* a free-standing (100) film of 8 cation layers cut from anatase (I41/amd) TiO2, 2×1 cell, with 3 × (O added as a peroxide) on each face per 72 Å² cell: r2SCAN+rVV10 (remark: not checked against measurements; these methods wrongly put other TiO2 phases below rutile) ΔE vs. bulk rutile (P42/mnm) + free O2 at 0 K 389.3 meV per cation, ΔE_bulk of the parent crystal vs. rutile (P42/mnm) -4.3 meV per cation